Task: estimate the RPBE result for C diffusion along the coincident-site Rh(111)/TaN(0001) heterointerface (Ta-terminated, WC-type TaN) (near-coincidence 16:13 cell, rotated through 13.9°, TaN layer under 1.5% and 1.5% in-plane strain) (remark: the same calculation in r2SCAN missed its lab check; an idealized interface; metastable, as the host can rebuild around the defect).
Answer: segregation energy, E_seg, with respect to the most stable bulk site in Rh (negative for attraction) -0.68 eV

Q: What does PBEsol on r2SCAN+rVV10 geometries give for anatase-type TiO₂ with Ti-site co-doping by 1 Sc and 1 P per 16 formula units (lowest-energy configuration found, zero stress, space group P1, axes of the ideal anatase cell with a ≤ b) (remark: not checked against measurements)?
A: The avg. P Born effective charge (BEC, aa component) is 3.77 e, the site-averaged b-axis Born effective charge of phosphorus is 4.90 e, the mean Born effective charge Z*cc of P is 4.60 e, the avg. O Born effective charge (BEC, aa component) is -3.18 e, the site-averaged b-axis Born effective charge of oxygen is -2.93 e and the mean Born effective charge Z*cc of O is -2.64 e.

Task: estimate the DFT-r2SCAN result for Ni-site Be in amorphous Ni₅₀Ta₅₀ (unweighted average over sites) (remark: not checked against measurements; a learned potential made the glass; only 2 sites gave a value).
Answer: substitution energy with bulk Be and bulk Ni as reference states 0.09 eV

Task: estimate the CCSD(T)//ωB97X-D3(BJ) result for the gas-phase electron-impact dissociative ionization Sb(NCO)₃ + e⁻ → NCO⁺ + Sb(NCO)₂ + 2e⁻ (remark: not checked against measurements).
Answer: thermochemical reaction threshold ΔE(0 K) 15.14 eV

Q: What does r2SCAN+rVV10//rev-vdW-DF2 give for the reaction Ru(CH2CHCHCH2)(PhEt)* → Ru(CH2CHCHCH2)* + PhEt* on Ru(0001) precovered with 5.0 O per nm² (1.59 nm² cell, PhEt: ethylbenzene) (remark: the same calculation in rev-vdW-DF2 missed its lab check on clean surfaces' barriers)?
A: The TS energy vs. gas-phase reactant is -2.96 eV and the change in transition-state energy from the clean surface, with both energies relative to the gas is 0.86 eV.

Q: What does RPBE//rev-vdW-DF2 give for HCOOH* → CHOH* + O* on Rh(111) at a MeCp precoverage of 1.9 nm⁻² (A = 1.57 nm²) (remark: the clean surface's cell may differ in width)?
A: The change in transition-state energy from the clean surface, with both energies relative to the gas is 0.07 eV.

Task: estimate the LAK on r2SCAN geometries result for an In atom (bonded to 6 O; 3.42 Å from the defect) at interstitial H (charge -1; as H on metal; nearest metals Zn at 1.6 Å, Zn at 2.4 Å, In at 2.7 Å, In at 3.3 Å and In at 3.4 Å) in a-InZnO (In:Zn = 2:1) (remark: such values missed their lab check, which had only other elements; a learned potential made the glass; usually not the lowest form at this charge).
Answer: C_Q (e²qQ/h) of ¹¹⁵In -190 MHz

Q: What does r2SCAN with HSE06 band edges give for interstitial Mn in WO3 (P21/c) (in the growth that favours it most, with chemical potentials relative to the elements of -2.4 eV for Mn) (remark: not converged with the cell's size; a lower state may be missing; not checked against measurements)?
A: The formation energy in the +5 charge state with the Fermi level at the valence band maximum is -9.28 eV.

Task: estimate the ωB97M-V/SMD//B3LYP-D4 with 12 explicit outer waters and a learned potential's vibrations result for the aqueous conversion of [WO2(C2H2O3)(OH)2]²⁻ (octahedral, singlet, ligand bound by 1 alcohol O and 1 carboxyl O) to [WO3(C2H2O3)]²⁻ (trigonal bipyramidal, singlet, ligand bound by 1 alcohol O and 1 carboxyl O) (balanced by liquid water; ligand, in any protonation state: glycolate) (remark: not checked against measurements; unsure by about 10 kJ/mol).
Answer: change in standard Gibbs free energy at 25 °C 13.0 kJ mol⁻¹

Q: What does r2SCAN+rVV10 give for the etch step *OH + *OH → *O + H2O(g) (H2O forming from OH and a neighbouring OH; once the site has reacted with 2 HF) on bare (11̄02) surface of α-Al₂O₃ (in-plane cell area of 1.22 nm²) (remark: not checked against measurements; the initial surface may have a lower form)?
A: The reaction energy to separated products is 4.11 eV.

Q: What does HSE06//r2SCAN+rVV10 give for the removal of one surface atom as Ge(g) on Ge(110) with 1 ML on-top H (one per top Ge) and 8.8 O/nm² adsorbed (cell area 1.36 nm²) (remark: not checked against measurements; an upper bound)?
A: The energy required for removal at the least strongly held site found, any ligands being taken from the surface is 5.64 eV.

Q: What does DFT-PBEsol give for a single Hf adatom on Pt(100) (remark: the same calculation in r2SCAN+rVV10 missed its lab check on barriers)?
A: The ΔE_hop, easy direction is 1.612 eV and the exchange diffusion barrier with a surface atom is 0.698 eV.

Task: estimate the optB88-vdW//rev-vdW-DF2 result for C₂H₄ adsorbed on Ir(211) already carrying 4.4 CO adsorbates per square nanometre (A = 1.82 nm²) (remark: the same calculation in rev-vdW-DF2 missed its lab check on clean surfaces).
Answer: ΔE_ads (negative for stable adsorption) -1.68 eV

Q: What does DD-r2SCAN give for Mg on Hf's site next to a vacancy of O in monoclinic HfO2 (P21/c) (on the O site with 4 Hf neighbours at a mean 2.20 Å, net spin 1 μB at charge -1 and 0 μB at charge -2, in a metastable form at charge -1) (remark: such values missed their lab check)?
A: The emission bandwidth at 0 K for electron capture by a center of charge -1 is 0.48 eV.

Q: What does DFT-PBEsol give for the band of the bend of OH bonded to Sn (the lower in wavenumber of 2 such; 2 modes per cell) at the reacting site before the step Sn-O-H* + HfCl4 → Sn-O-HfCl3* + HCl (earlier: SnCl4 binds at O-H and loses Cl as HCl, then H2O replaces the grafted group's Cl with OH, releasing HCl (three times)) on Q³ α-cristobalite SiO₂(101) surface (4.9 SiOH nm⁻²) (simulation cell of 1.6 nm²) (remark: such values missed their lab check in r2SCAN+rVV10)?
A: The intensity-weighted ⟨ν̃_harm⟩ is 868 cm-1.

Task: estimate the r2SCAN+rVV10 + harmonic transition-state theory on rescaled r2SCAN geometries and vibrations result for N migration by the interstitial mechanism in NbAl3 (I4/mmm) (in the fastest direction, within the (001) plane, under 1 bar each of NH3 and H2, as if the solution stayed dilute and no compound formed) (remark: not checked against measurements).
Answer: base-10 logarithm of the permeability in atoms per meter per second at 100 °C -9.9, base-10 logarithm of the permeability in atoms per meter per second at 400 °C 5.1 and base-10 logarithm of the permeability in atoms per meter per second at 800 °C 12.3

Q: What does PBEsol on HSE06 geometries give for a Si dangling bond (backed by one Ge, one O and one Si) with added F (charge 0; 0.2 Å into the amorphous SiO2 from the Si0.5Ge0.5/SiO2 interface at the channel's lower face; nearest its centre are F at 0.8 Å, Si at 0.8 Å and O at 2.0 Å) in a stack of HfO₂/SiO₂ on Si₀.₅Ge₀.₅(001) pseudomorphically strained to Si (remark: atoms' shifts narrowly missed their lab check; one small model of the interface; the alloy is an ordered stand-in)?
A: The defect-induced O 1s BE shift in the initial-state approximation (one atom, 4.3 Å from the defect center) is 0.01 eV, the defect-induced Ge 2p BE shift in the initial-state approximation (one atom, 4.5 Å from the defect center) is 0.02 eV and the defect-induced O 1s BE shift in the initial-state approximation (one atom, 4.6 Å from the defect center) is -0.06 eV.

Q: What does r2SCAN+rVV10 give for Au_6 cluster on the clean RuAl(110) surface (unreacted on the surface) (remark: this method missed its lab check; a larger cell may hold a lower, longer shape; the program warned about an electronic state; the slab's magnetism may be an artefact)?
A: The E_upright/heaped − E_flat is 0.44 eV.

Q: What does HSE06 on r2SCAN+rVV10 geometries give for Si-doped polar orthorhombic Hf₀.₂₅Zr₀.₇₅O₂ (Pca2₁) with Si on 6.25% of cation sites (zero pressure, single Zr₂₃Hf₇Si₂O₆₄ SQS realization, lowest switching path found with all atoms free to move independently, 32 f.u.) (remark: a more distorted form of the stress-free polar phase is lower)?
A: The calculated band gap Eg (at the transition state) is 5.55 eV.

Q: What does HISS give for interstitial Si near the interface of SiO2 on Si(001) (model 3) (4.2 Å into the amorphous SiO2 from interface 1, bonded to 4 O at charge +2, bonded to 3 O + 1 Si at charge 0) (remark: one site in one model; the defect moves or rebonds away from this site; the same calculation in HSE06 missed its lab check)?
A: The trap energy ET − EV for the +1/0 transition, referenced to the Si valence band is 0.30 eV.

Q: What does r2SCAN molecular dynamics give for the recoil ejection of O from the surface of Si₀.₅Ge₀.₅(100) (2×1), H-capped on every dimer atom, with 3.3 nm⁻² of extra O added (individual trajectory of oxygen recoiling perpendicularly outward from 1.36 Å below the slab's highest atom, initial kinetic energy 12.35 eV, 2 O–Si bonds to the surface, 0 K, 1.22 nm² cell)?
A: The rise in potential energy 4.53 fs into the simulation is 1.79 eV, the rise in potential energy 9.65 fs into the simulation is 4.53 eV, the rise in potential energy 14.75 fs into the simulation is 6.30 eV, the rise in potential energy 22.11 fs into the simulation is 7.77 eV, the rise in potential energy 30.63 fs into the simulation is 8.39 eV and the rise in potential energy 42.92 fs into the simulation is 9.18 eV.

Task: estimate the HISS result for a C dangling bond (backed by three Si, a C adatom over a second-layer C) near the interface of SiO2 on the polar faces of 4H-SiC (0.5 Å into the amorphous SiO2 from interface 1, the Si face, (0001), of 4H-SiC against SiO2, total charge 0, reaction: C• + HF → C-F + H) (remark: one path at one site in one model; an end point may not be fully relaxed; not checked against measurements).
Answer: reaction energy ΔEr with non-interacting reactants and non-interacting products 1.19 eV

Q: What does ωB97X-D3(BJ) give for the reactant adduct in the vapor-phase protolysis step WO(OH)₂F₂ + H₂O → WO(OH)₃F + HF (S = 0)?
A: The entropy difference ΔS vs. free reactants (298 K, 1 bar) is -140.3 J/(mol K) and the sum of Hirshfeld charges on the atoms of the first reactant is -0.20 e.

Task: estimate the r2SCAN-D4/SMD//B3LYP-D4 result for acid hydrolysis of the W–O bond in the WO₃ cluster model WO₂(OH)-OWO₂OH by aqueous H₃O⁺ (with 3 extra water molecules treated explicitly, 1 mol L⁻¹ etchant, via hydrolysis) (remark: this method missed its lab check; the metal has fewer neighbors than in many solids, so may react far more easily than its film; the metal may hold too few waters; ωB97M-V's barriers on metals are below measured ones; forms with a further bridge, which can be much lower, were left out).
Answer: Gibbs free energy of activation ΔG‡ at 25 °C for the greatest climb from the reactants or any previously reached minimum 45.6 kJ mol⁻¹ and log₁₀(k_TST/s⁻¹) per bond (25 °C, [etchant] = 1 M) 4.8

Task: estimate the rev-vdW-DF2 result for an ordered monolayer of the thiol C2H6S (R-SH → RS* + ½ H2, R = ethyl) on (111) face of bare aluminum (2-molecule cell, 4.15 molecules/nm²).
Answer: average number of bonds between adsorbate and surface, Nb 2 per molecule and average S(molecule)–Al(surface) bond distance 2.44 Å

Q: What does a collision-limit estimate on CCSD(T)//PBE0-D3(BJ) give for the gas-phase reaction Mo(PF3)3 → Mo(PF3)2 + PF3 (remark: not checked against measurements; a ground state's spin is unsure)?
A: The log10 of the upper limit to the high-pressure-limit rate constant (s⁻¹) at 400 °C is 0.0.

Task: estimate the B2GP-PLYP-D3(BJ)//ωB97X-D3(BJ) result for the gas-phase dissociative electron attachment e⁻ + Cu(OH)(iPr-amd) → Cu(iPr-amd) + OH⁻ (iPr-amd: N,N'-diisopropylacetamidinato) (remark: not checked against measurements).
Answer: thermochemical reaction threshold ΔE(0 K) 0.87 eV

Task: estimate the ωB97M-V/SMD//B3LYP-D4 result for the aqueous oxidation of the Si-Si bond of SiH3-SiH3 (a cluster model of silicon) by H2O2 with HCl (3 further explicit waters, etchant at 1 mol/L, its parts already together, multistep oxidation) (remark: this method missed its lab check).
Answer: electronic energy change on forming the reactant complex from the isolated reactants -12.1 kJ mol⁻¹, electronic energy of the intermediate (IM, adduct) relative to the separated-reactant asymptote 92.3 kJ mol⁻¹, electronic energy of the second transition state relative to the separated reactants (Si-O forms, Si-Si breaks and O-O breaks) 97.1 kJ/mol and electronic energy of the post-reaction complex with respect to the separated reactants -532.6 kJ mol⁻¹

Task: estimate the r2SCAN+rVV10 result for the etch step *Ga + *AsH2 + HF(g) → *Ga-F + AsH3(g) (HF turning AsH2 into AsH3, with its F going to Ga; once the site has reacted with 2 HF) on uncovered In₀.₅Ga₀.₅As (110) crystal face (in-plane cell area of 1.46 nm²) (remark: its k-points omit Γ, so the gap may be too wide; the alloy is an ordered stand-in).
Answer: energy of the highest occupied state of the initial slab, referenced to vacuum -5.40 eV, position of the slab's lowest empty level prior to reaction, with the vacuum level set to zero -3.71 eV, top of the slab's occupied states relative to vacuum at the end of the step, with any evolved gas removed -5.76 eV and slab LUMO energy vs. vacuum after reaction, with any gas-phase product removed -4.12 eV

Q: What does scalar-relativistic r2SCAN give for the Ta + Pb system (two neutral atoms in free space) (putative electronic ground state)?
A: The E(next) − E(lowest) for the electron configurations found at R = 1 Å is 0.41 eV, the E(next) − E(lowest) for the electron configurations found at R = 1.1 Å is 0.19 eV, the E(next) − E(lowest) for the electron configurations found at R = 1.2 Å is 0.52 eV, the E(next) − E(lowest) for the electron configurations found at R = 1.5 Å is 0.80 eV, the E(next) − E(lowest) for the electron configurations found at R = 1.6 Å is 0.34 eV and the E(next) − E(lowest) for the electron configurations found at R = 1.8 Å is 0.40 eV.

Q: What does r2SCAN+rVV10 give for 6-atom Sb cluster on the clean buckled-dimer Si(100)-p(2×2) surface (best structure from the search, no reaction with the substrate) (remark: this method missed its lab check; the intact adatom is only metastable)?
A: The binding energy per atom relative to isolated adatoms (positive = bound) is 0.57 eV and the binding energy of one atom to the rest of the adsorbed cluster, relative to an isolated adatom (positive if bound) is 1.28 eV.

Task: estimate the LAK on r2SCAN geometries result for a Ga atom (neighbours O at 1.82, 1.88 and 1.88 Å; nearest metal Zn at 2.74 Å; 1.73 Å from the defect) with the most spin in its sphere at an O vacancy holding one H (charge 0; as H on metal; the missing O was bonded to 1 Ga and 2 Zn; nearest metals Zn at 1.2 Å, Ga at 1.7 Å, Zn at 2.5 Å, Zn at 3.3 Å and Ga at 3.4 Å) in a-GaZnO (Ga:Zn = 1:2) (remark: a learned potential made the glass; it may ionize in a larger cell; this form is never the stable one in HSE06).
Answer: s contribution to the local spin moment in the PAW sphere 0.100 electrons, on-site p spin magnetisation within the PAW radius 0.097 electrons and d component of the site-projected spin magnetisation (PAW sphere) 0.002 electrons